Crystal	Space group	System	Theory	Remark	Result	experiment
Cu2Ni2Co	No. 5	-	r2SCAN	-	density of states within about 0.4 eV of the Fermi level 0.790 states/eV per atom; spin polarisation near the Fermi level -58.50 %; largest spin moment on one atom 1.955 μB	-
MnCoPt2Pd2Ni10	I4/mmm	-	OFR2	-	density of states within about 0.4 eV of the Fermi level 1.168 states/eV per atom; spin polarisation near the Fermi level -47.84 %; largest spin moment on one atom 3.528 μB	-
FeW2B2	No. 127	-	PBEsol	-	volume 10.3 Å³ per atom	-
Al2S2ClBr	No. 8	N substitutional on S (N_S) (site 2 of 2), sublattice concentration 1/12	HSE06+D3(BJ)	-	computed widest gap near the Fermi level 2.909 eV; computed gap between filled and empty levels 1.476 eV; net spin moment of the cell 1 μB; largest spin moment on one atom 0.542 μB	-
Al5ZnS8	No. 216	Cl substitutional on S (Cl_S) (next to 3 Al and 1 Zn), sublattice concentration 1/32	r2SCAN+SOC	doubtful	density of states within about 0.4 eV of the Fermi level 0.155 states/eV per atom	-
(001)-oriented MoNb2Ti4 surface	No. 2	d_slab = 6.0 Å	HSE06	-	density of states within about 0.2 eV of the Fermi level 0.716 states/eV per atom	-
ZnAg4	No. 12	Mg substitutional on Zn (Mg_Zn), sublattice concentration 1/7	PET-MAD-S 1.6 (machine-learned potential)	-	substitution energy -0.41 eV	-
Sn3CdTe4	No. 221	-	HSE06	doubtful	density of states within about 0.4 eV of the Fermi level 0.086 states/eV per atom	-
Ta4Zr3C7	No. 1	neutral native C interstitial (C_i), 42 atoms/cell	vdW-DF3-opt1	-	density of states within about 0.4 eV of the Fermi level 0.286 states/eV per atom	-
TaNbCAs	P-3m1	Sn substituting for As, 1 in 8	r2SCAN	-	substitution energy 1.90 eV	-
(10-10)-oriented Co2IrTi3 surface	No. 164	d_slab = 7.3 Å	vdW-DF-cx	-	work function 3.64 eV	-
Pt2FeW	No. 123	Hf substitutional on W (Hf_W), sublattice concentration 1/8	r2SCAN	doubtful: it includes the strain energy of another functional's geometry	substitution energy -1.73 eV	-
Mo3WSe6Te2	No. 25	Sb substitutional on Te (Sb_Te), sublattice concentration 1/4	HSE06+D3(BJ)	doubtful: a hybrid seldom loses a moment, so this one has probably kept a false state from its start	computed widest gap near the Fermi level 0.907 eV; computed gap between filled and empty levels 0.000 eV; net spin moment of the cell 0.000 μB; largest spin moment on one atom 0.000 μB	-
zinc-blende BP	F-43m	-	GW (G0W0 from HSE06)	-	computed band gap 2.26 eV	band gap 2.0 eV (298 K)
(010)-oriented Ir2LaSrGe4 surface	No. 38	d_slab = 11.0 Å	HSE06	-	computed band gap 0.00 eV	-
ordered In0.5Ga0.5P	No. 8	-	PBEsol+D3(BJ)	doubtful: it includes the strain energy of another functional's geometry	formation energy -0.23 eV per atom	-
antifluorite potassium polonide	-	neutral K vacancy (V_K), 24-atom host supercell, Po-rich regime	PBEsol	-	formation energy 1.33 eV	-
AgAuRhY	No. 47	Cd substitutional on Ag (Cd_Ag), sublattice concentration 1/8	HSE06	-	substitution energy 0.32 eV	-
La3Ni4InGa	Cm	-	PET-OMat-S (machine-learned potential)	-	shear modulus (Hill average) 19.51 GPa; Young's modulus (Hill average) 53.82 GPa; highest zone-centre vibration of the computed cell 225.3 cm⁻¹; energy of mixing from La3Ni4Ga2 and La3Ni4In2 in the C2/m structure 0.784 meV/atom; Poisson's ratio (Hill average) 0.379; longitudinal speed of sound in a polycrystal 3.667 km/s	-
Nb2PdS6	No. 12	Mo substitutional on Nb (Mo_Nb), sublattice concentration 1/6	r2SCAN+D3(BJ)	-	density of states within about 0.4 eV of the Fermi level 0.186 states/eV per atom	-
Zn4RbAs3	No. 123	neutral As vacancy (V_As) (8-fold site), 32 atoms/cell	B3LYP	doubtful	net spin moment of the cell 0.498 μB; largest spin moment on one atom 0.058 μB	-
(001)-oriented RhScAs surface	No. 62	d_slab = 7.5 Å	PBEsol	-	work function 3.50 eV	-
(010)-oriented Al2GaPSb2 surface	No. 8	d_slab = 6.3 Å	LDA	-	ionization potential 5.16 eV	-
Zn2AuCa	-	slab cut parallel to the (010) plane, thickness ≈ 10 Å, indices referred to the ordered cell, Mg substituted for the outermost Ca	WC	doubtful	density of states within about 0.2 eV of the Fermi level 0.467 states/eV per atom	-
L21 InPd2Sc	-	-	PET-OMAD-S (machine-learned potential)	-	volume 17.0 Å³ per atom	-
monoclinic BiBa2SbO6	-	-	BEEF-vdW	-	computed smallest direct gap 2.966 eV	-
Ba6S5Te	C2/m	P substituting for Te, 1 in 4	r2SCAN	-	net spin moment of the cell 1 μB; largest spin moment on one atom 0.715 μB	-
willemite-type zinc germanate	-	neutral O vacancy (V_O) (site 2 of 4), 42 atoms/cell	LDA	-	computed widest gap near the Fermi level 2.100 eV; computed gap between filled and empty levels 2.100 eV	undoped Zn2GeO4 (R-3): band gap 4.9 eV (300 K)
AlGa2N2P	No. 44	neutral Al vacancy (V_Al), 30 atoms/cell	mBEEF	-	net spin moment of the cell 1 μB; largest spin moment on one atom 0.271 μB	-
(101)-oriented Ir2RuW3 surface	No. 123	d_slab = 5.4 Å	r2SCAN	-	mean distance to the nearest neighbour 2.532 Å; distance between the film's outermost nuclei 4.826 Å; shortest distance between two atoms 2.398 Å	-
W2TiMoSi4	Pmm2	Zr substituting for W (site 3 of 4), 1 in 8	PBEsol	-	density of states within about 0.4 eV of the Fermi level 0.511 states/eV per atom	-
ZnCu2Au	No. 123	neutral antisite Au on the Cu sublattice (Au_Cu), 32-atom simulation cell, with respect to the elemental phases	PET-OMAD-S (machine-learned potential)	-	formation energy 0.04 eV	-